Calculated properties

1. amorphous Sc2O3, one N2 molecule, at one cell's bottleneck, in a ring of 4 Sc and 4 O atoms, centred 0.56 Å from the nearest atom of the undisturbed glass, closest contact N to Sc 2.19 Å, at the transition state: r²SCAN+rVV10 (remark: a learned potential made the glass; bonds of the glass change; for the intact gas, which may also react with the glass; a lower path may be missing) total Bader charge of the molecule -0.24 e, separation of the bonded atoms in the molecule 1.123 angstrom, maximum host-atom displacement 2.01 angstrom, E_strain (glass) 2.69 eV, residual strain energy E_strain after removing the gas 0.20 eV
2. glassy GeSe2, one N2 molecule, transition state at a single cell's bottleneck: centre to nearest atom of the empty glass 2.51 Å, shortest guest–glass separation N···Se 2.97 Å: r²SCAN+rVV10 (remark: a learned potential made the glass) total Bader charge of the molecule -0.07 e, separation of the bonded atoms in the molecule 1.114 angstrom, maximum host-atom displacement 0.82 angstrom, E_strain (glass) 0.42 eV
3. glassy Ta3N5, one N2 molecule, most stable site in a single supercell, center 2.44 Å from the nearest unperturbed host atom, shortest guest–host distance d(N–Ta) = 2.23 Å, static: r²SCAN+rVV10 (remark: a learned potential made the glass; bonds of the glass change; for the intact gas, which may also react with the glass) total Bader charge of the molecule -0.28 e, separation of the bonded atoms in the molecule 1.120 angstrom, maximum host-atom displacement 0.61 angstrom, E_strain (glass) 0.69 eV
4. glassy Na2Si2O5, one H2O molecule, most stable site in a single supercell, center 0.79 Å from the nearest unperturbed host atom, shortest guest–host distance d(H–O) = 1.51 Å, static: r²SCAN+rVV10 (remark: a learned potential made the glass; bonds of the glass change; for the intact gas, which may also react with the glass) total Bader charge of the molecule -0.09 e, greatest distance between bonded atoms of the molecule 1.025 angstrom, maximum host-atom displacement 2.19 angstrom, E_strain (glass) 0.37 eV, residual strain energy E_strain after removing the gas 0.07 eV
5. silicon-rich hydrogenated amorphous silicon nitride (SiN:H) with 13% H (modelled as Si52N56H16), one H2 molecule, at one cell's lowest site, centred 2.73 Å from the nearest atom of the undisturbed glass, closest contact H to H 2.65 Å, at rest: r²SCAN+rVV10 (remark: the glass is a bond-switching model) total Bader charge of the molecule -0.01 e, separation of the bonded atoms in the molecule 0.748 angstrom, maximum host-atom displacement 0.02 angstrom, E_strain (glass) 0.00 eV
6. glassy GeO2, one N2 molecule, at one cell's bottleneck, in a ring of 8 Ge and 8 O atoms, centred 2.1 Å from the nearest atom of the undisturbed glass, closest contact N to O 2.56 Å, at the transition state: r²SCAN+rVV10 (remark: a learned potential made the glass; the top is approximate, as no saddle converged) total Bader charge of the molecule -0.01 e, separation of the bonded atoms in the molecule 1.111 angstrom, maximum host-atom displacement 0.54 angstrom, E_strain (glass) 0.37 eV
7. glassy SnO2, one N2 molecule, most stable site in a single supercell, center 2.63 Å from the nearest unperturbed host atom, shortest guest–host distance d(N–O) = 2.61 Å, static: r²SCAN+rVV10 (remark: a learned potential made the glass; for the intact gas, which may also react with the glass) total Bader charge of the molecule -0.04 e, separation of the bonded atoms in the molecule 1.113 angstrom, maximum host-atom displacement 0.11 angstrom, E_strain (glass) 0.06 eV
8. glassy Ga2O3, one triplet O2 molecule, at one cell's bottleneck, in a ring of 5 Ga and 5 O atoms, centred 1.66 Å from the nearest atom of the undisturbed glass, closest contact O to Ga 2.28 Å, at the transition state: r²SCAN+rVV10 (remark: a learned potential made the glass; bonds of the glass change; the search can miss sites where the gas takes an electron or reacts; a lower path may be missing) total Bader charge of the molecule -0.24 e, guest-to-free-molecule spin moment ratio 0.87, separation of the bonded atoms in the molecule 1.246 angstrom, maximum host-atom displacement 1.38 angstrom, E_strain (glass) 1.49 eV
9. glassy GeSe, one H2 molecule, transition state at a single cell's bottleneck: centre to nearest atom of the empty glass 2.11 Å, shortest guest–glass separation H···Se 2.54 Å: r²SCAN+rVV10 (remark: a learned potential made the glass) total Bader charge of the molecule -0.04 e, separation of the bonded atoms in the molecule 0.746 angstrom, maximum host-atom displacement 0.60 angstrom, E_strain (glass) 0.29 eV
10. glassy GeS2, one CO2 molecule, transition state at a single cell's bottleneck: centre to nearest atom of the empty glass 1.87 Å, shortest guest–glass separation O···S 2.87 Å: r²SCAN+rVV10 (remark: a learned potential made the glass) total Bader charge of the molecule -0.09 e, greatest distance between bonded atoms of the molecule 1.171 angstrom, maximum host-atom displacement 1.10 angstrom, E_strain (glass) 0.55 eV
11. glassy TiSi2O6, one CO molecule, most stable site in a single supercell, center 3.12 Å from the nearest unperturbed host atom, shortest guest–host distance d(C–Ti) = 2.44 Å, static: r²SCAN+rVV10 (remark: a learned potential made the glass) total Bader charge of the molecule 0.01 e, separation of the bonded atoms in the molecule 1.134 angstrom, maximum host-atom displacement 0.15 angstrom, E_strain (glass) 0.07 eV
12. glassy ZrSiO4, one N2 molecule, most stable site in a single supercell, center 2.61 Å from the nearest unperturbed host atom, shortest guest–host distance d(N–O) = 2.65 Å, static: r²SCAN+rVV10 (remark: a learned potential made the glass) total Bader charge of the molecule -0.01 e, separation of the bonded atoms in the molecule 1.112 angstrom, maximum host-atom displacement 0.21 angstrom, E_strain (glass) 0.06 eV